Calculated properties

| Crystal | Space group | Case | Theory | Remark | Result |
|---|---|---|---|---|---|
| the reaction SiCl2I* → SiCl2* + I* on Co/Si-terminated CoSi2(110) | - | - | optB88-vdW//rev-vdW-DF2 | the same calculation in rev-vdW-DF2 missed its lab check | barrier height from the adsorbed reactant to the transition state 0.09 eV |
| reaction Cu(acac)2* → Cu(CH3C(O)CHC(CH2)O)(acac)* + H* on Al-terminated θ-CuAl2(001) | - | acac: acetylacetonate | rev-vdW-DF2 | it probably has a faster way to split | zero-point energy contribution to the forward activation barrier -0.17 eV |
| α-quartz silica | - | Cd$_{Si}$, charge -1, spin 1/2, about C1 symmetry, nucleus: O with 1 Si at 1.57 Å and 1 Cd at 2.05 Å, 2.97 Å from the atom with the most spin | r²SCAN on HSE06 geometries | in a test radical the isotropic part was over 25% off the all-electron value | isotropic hyperfine interaction with the oxygen-17 nucleus -13.3 MHz; A$_{dip}$(¹⁷O) (A∥ = A$_{iso}$ + 2A_dip) -15.1 MHz |
| Mo(C6H6)2 adsorbed on Mo/N-terminated β-Mo2N(001) | - | - | detailed balance with unit sticking on optB88-vdW//rev-vdW-DF2 | the same calculation in rev-vdW-DF2 missed its lab check on binding energies; an adsorbed state has a lower form, perhaps behind a barrier | log10 of the rate constant for desorption in s⁻¹ at 200 °C -0.3 |
| Ti2AlN | P63/mmc | Sn on N's site | optB86b-vdW on r²SCAN geometries | not checked against measurements | dissolution energy of Sn with bulk Sn and N$_2$ as reference states 10.06 eV |
| OH-terminated anatase TiO$_2$(001) (4.7 terminal OH nm⁻²) | - | O atom (in C6H18N3O3Ti; bonded to O and C, and to Ti of the surface) of the adsorbed product of the step O-Ti(NMe2)3* + O3 → O-Ti(NMe2)2(NMeCH2-OOOH)* (earlier: Ti(NMe2)4 binds at O-H and loses NMe2 as HNMe2), surface concentration Γ = 0.78 nm⁻² | r²SCAN ΔSCF on r²SCAN+rVV10 geometries | its lab check passed, but had no case like this; the real surface's full reconstruction is left out; the product may have lower forms | initial-state term of ΔE$_B$(O 1s) relative to the substrate line 2.17 eV |
| ligand-exchange reaction SiH$_2$I$_2$ + Si(CH$_3$)$_3$[N(CH$_3$)$_2$] → SiHI$_2$N(CH$_3$)$_2$ + SiH(CH$_3$)$_3$ in the gas phase | - | - | transition-state theory with Eckart tunneling on PBE0-D3(BJ)//ωB97X-D3(BJ) | not checked against measurements | log₁₀ of the rate coefficient in cm³ molecule⁻¹ s⁻¹ at 100 °C in the high-pressure limit -28.5; log₁₀ of the rate coefficient in cm³ molecule⁻¹ s⁻¹ at 200 °C in the high-pressure limit -26.1; log₁₀ of the rate coefficient in cm³ molecule⁻¹ s⁻¹ at 300 °C in the high-pressure limit -24.5; log₁₀ of the rate coefficient in cm³ molecule⁻¹ s⁻¹ at 400 °C in the high-pressure limit -23.3 |
| I adsorbed on clean Ru(0001), coverage 1.3 nm⁻² | - | removal of one surface atom as Ru(g), simulation cell with a 0.76 nm² cross-section parallel to the surface | rev-vdW-DF2//r²SCAN+rVV10 | not checked against measurements; an upper bound | removal energy of the most easily removed site found, with surface species providing any ligands 8.62 eV |